First-principles data

At the transition-state theory on rev-vdW-DF2//r2SCAN+rVV10 level, the reaction [CH3O]* + Mo(CO)6 → [CH3O]Mo(CO)5* + CO at a full inhibitor layer of trimethoxy(phenyl)silane (bound by SiPh(OMe)3 → SiC8H11O2* + CH3O*; 1.1 per nm²) on bare TiN(100) (1.78 nm² cell, gas at 10 Pa) (remark: not checked against measurements; an unconfirmed saddle; the separated products may be too high; with estimated vibrations) shows a log10(net TOF / s⁻¹) at 150 °C, without competing reactions of -12.1, a log10(net TOF / s⁻¹) at 250 °C, without competing reactions of -10.2 and a log10(net TOF / s⁻¹) at 350 °C, without competing reactions of -8.8. At the transition-state theory on optB88-vdW//r2SCAN+rVV10 level, the reaction Ru(PhEt)(Et-chd) → Ru(PhEt)* + Et-chd* (Ru(PhEt)(Et-chd) = (1-ethyl-1,4-cyclohexadiene)(ethylbenzene)ruthenium) at a full inhibitor layer of butanethiol (bound by BuSH → C4H9S* + ½ H2; 6.1 per nm²), less one molecule per cell, on clean copper (111) surface (surface cell area 1.48 nm², p = 10 Pa) (remark: not checked against measurements; a surface atom is drawn up, over an unknown barrier; from a constrained structure, not a true saddle; its electronic state is in doubt; the final products' energy is unknown; the inhibitors move aside, over an unknown barrier; with estimated vibrations) shows a log10(net TOF / s⁻¹) at 150 °C, without competing reactions of -33.1, a log10(net TOF / s⁻¹) at 250 °C, without competing reactions of -26.7 and a log10(net TOF / s⁻¹) at 350 °C, without competing reactions of -22.3. According to transition-state theory on r2SCAN+rVV10, the reaction C11H19O2* + H2 → Hthd + H* at a full inhibitor layer of 2,2,6,6-tetramethyl-3,5-heptanedione (enol) (bound by Hthd + OH* → C11H19O2* + H2O; 1.8 per nm²) on amorphous Al2O3 with 7.2 OH per nm² (1.11 nm² cell, gas at 10 Pa) (remark: this method missed its lab check on layers' densities and losses; a higher saddle may lie on the way; crowded by its periodic images; one patch of a glass that a learned potential made; the slab has a lower form) has a log10(net TOF / s⁻¹) at 150 °C, without competing reactions of -21.5, a log10(net TOF / s⁻¹) at 250 °C, without competing reactions of -16.1, a log10(net TOF / s⁻¹) at 350 °C, without competing reactions of -12.9 and a log10(net TOF / s⁻¹) at 450 °C, without competing reactions of -10.7. According to transition-state theory on optB88-vdW//r2SCAN+rVV10, the reaction [C7H5O2]* + MoCl5 → Cl* + [C7H5O2]MoCl4* at a full inhibitor layer of benzoic acid (bound by PhCOOH → C7H5O2* + ½ H2; 2.0 per nm²) on clean molybdenum (110) surface (surface cell area 1.54 nm², p = 10 Pa) (remark: not checked against measurements; a higher saddle may lie on the way; no saddle was found; the product can fall back, so it assumes a further step that takes 1 s; the products lie above the transition state; with estimated vibrations) has a log10(net TOF / s⁻¹) at 250 °C, without competing reactions of -3.6, a log10(net TOF / s⁻¹) at 400 °C, without competing reactions of -2.8 and a log10(net TOF / s⁻¹) at 550 °C, without competing reactions of -4.0. At the transition-state theory on HSE06-D3(BJ)//r2SCAN+rVV10 level, the reaction MoO2Cl2 → MoO2Cl* + Cl* at a full inhibitor layer of butanethiol (bound by BuSH + OH* → C4H9S* + H2O; 5.7 per nm²), less one molecule per cell, on wurtzite-structure (B4) CoO(0001) with 5.7 bridging OH per nm², standing in for the native oxide of cobalt (surface cell area 1.40 nm², p = 10 Pa) (remark: not checked against measurements; a product has no bond to the surface, and might desorb; a surface atom is drawn up, over an unknown barrier; from a constrained structure, not a true saddle; the product can fall back, so it assumes a further step that takes 1 s; the top may be a constrained point on the way into the layer; with estimated vibrations) shows a log10(net TOF / s⁻¹) at 250 °C, without competing reactions of -3.4, a log10(net TOF / s⁻¹) at 400 °C, without competing reactions of -5.1 and a log10(net TOF / s⁻¹) at 550 °C, without competing reactions of -6.5. At the transition-state theory on ωB97M-V//r2SCAN+rVV10 level, the reaction OH* + Si(OH)(OtBu)3 → C12H27O4Si* + H2O (Si(OH)(OtBu)3 = tris(tert-butoxy)(hydroxy)silane) at a full inhibitor layer of (dimethylamino)trimethylsilane (bound by SiMe3(NMe2) + H* → SiC3H9* + C2H7N; 0.7 per nm²) on methylated a-SiO2 representing SiOCH, with surface densities of 2.8 nm⁻² for Si-CH3 and 1.4 nm⁻² for OH (surface cell area 1.45 nm², p = 10 Pa) (remark: not checked against measurements; one patch of a glass that a learned potential made; the slab may have a lower form; with estimated vibrations) shows a log10(net TOF / s⁻¹) at 150 °C, without competing reactions of -13.6, a log10(net TOF / s⁻¹) at 250 °C, without competing reactions of -11.7 and a log10(net TOF / s⁻¹) at 350 °C, without competing reactions of -10.4. At the transition-state theory on HSE06-D3(BJ)//r2SCAN+rVV10 level, the reaction Hf(NO3)4 → Hf(NO3)3* + NO3* at a full inhibitor layer of acetic acid (bound by AcOH + OH* → C2H3O2* + H2O; 6.7 per nm²), less one molecule per cell, on OH-terminated amorphous HfO2 (6.7 OH nm⁻²) (surface cell area 1.19 nm², p = 10 Pa) (remark: not checked against measurements; an unconfirmed saddle; one patch of a glass that a learned potential made; the product can fall back, so it assumes a further step that takes 1 s; with estimated vibrations) shows a log10(net TOF / s⁻¹) at 150 °C, without competing reactions of -18.3, a log10(net TOF / s⁻¹) at 250 °C, without competing reactions of -17.3 and a log10(net TOF / s⁻¹) at 350 °C, without competing reactions of -17.1. According to transition-state theory on rev-vdW-DF2//r2SCAN+rVV10, the reaction Ru(EtCp)2 → C14H17Ru* + H* (by C-H scission, with the H going to the surface's O; Ru(EtCp)2 = bis(ethylcyclopentadienyl)ruthenium) at a full inhibitor layer of aniline (bound by aniline → C6H6N* + ½ H2; 4.0 per nm²) on Ru(0001), with a quarter layer of O in hcp hollows (2×2) (1.76 nm² cell, gas at 10 Pa) (remark: not checked against measurements; the inhibitors move aside, over an unknown barrier; the product can fall back, so it assumes a further step that takes 1 s; with estimated vibrations) has a log10(net TOF / s⁻¹) at 150 °C, without competing reactions of -31.2, a log10(net TOF / s⁻¹) at 250 °C, without competing reactions of -27.9 and a log10(net TOF / s⁻¹) at 350 °C, without competing reactions of -25.7. At the transition-state theory on r2SCAN+rVV10 level, the reaction C5H14NSi* → CH2* + C4H12NSi* at a full inhibitor layer of (dimethylamino)trimethylsilane (bound by SiMe3(NMe2) → SiC5H14N* + ½ H2; 2.0 per nm²) on bare W(110) (1.48 nm² cell) (remark: this method missed its lab check on layers' densities and losses; faster ways of decomposing weren't searched; the product can fall back, so it assumes a further step that takes 1 s; the products may lie far above their lowest places; with estimated vibrations) shows a log10(net TOF / s⁻¹) at 150 °C, without competing reactions of 3.1, a log10(net TOF / s⁻¹) at 250 °C, without competing reactions of 2.3, a log10(net TOF / s⁻¹) at 350 °C, without competing reactions of 1.8 and a log10(net TOF / s⁻¹) at 450 °C, without competing reactions of 1.4. At the transition-state theory on optB88-vdW//r2SCAN+rVV10 level, the reaction Ru(dmbd)(CO)3 → Ru(dmbd)(CO)2* + CO (Ru(dmbd)(CO)3 = tricarbonyl(2,3-dimethylbutadiene)ruthenium) on Cl- and NH-capped β-Si3N4(0001) (6.0 and 6.0 sites/nm², respectively) (surface cell area 1.50 nm², p = 10 Pa) (remark: r2SCAN+rVV10 missed its lab check on sticking probabilities) shows a log10(net TOF / s⁻¹) at 150 °C, without competing reactions of -12.3, a log10(net TOF / s⁻¹) at 250 °C, without competing reactions of -10.0, a log10(net TOF / s⁻¹) at 350 °C, without competing reactions of -8.4 and a log10(net TOF / s⁻¹) at 450 °C, without competing reactions of -7.3. According to transition-state theory on r2SCAN+rVV10, the reaction MoCl5 → MoCl4* + Cl* at a full inhibitor layer of ethanol (bound by EtOH → C2H5O* + H*; 5.1 per nm²), less one molecule per cell, on pristine C54-TiSi2(001) (surface cell area 1.57 nm², p = 10 Pa) (remark: not checked against measurements; from a constrained structure, not a true saddle; the inhibitors move aside, over an unknown barrier; the slab has a lower form; the top may be a constrained point on the way into the layer; with estimated vibrations) has a log10(net TOF / s⁻¹) at 250 °C, without competing reactions of 0.1, a log10(net TOF / s⁻¹) at 400 °C, without competing reactions of 3.0 and a log10(net TOF / s⁻¹) at 550 °C, without competing reactions of 3.6. According to transition-state theory on rev-vdW-DF2//r2SCAN+rVV10, the reaction C4H9S* → C4H9* + S* at a full inhibitor layer of butanethiol (bound by BuSH → C4H9S* + ½ H2; 6.1 per nm²) on bare Co(0001) (1.47 nm² cell) (remark: r2SCAN+rVV10 missed its lab check on layers' densities and losses; other bonds change too; the product can fall back, so it assumes a further step that takes 1 s; the products may lie far above their lowest places; with estimated vibrations) has a log10(net TOF / s⁻¹) at 150 °C, without competing reactions of -9.8, a log10(net TOF / s⁻¹) at 250 °C, without competing reactions of -8.0 and a log10(net TOF / s⁻¹) at 350 °C, without competing reactions of -6.7.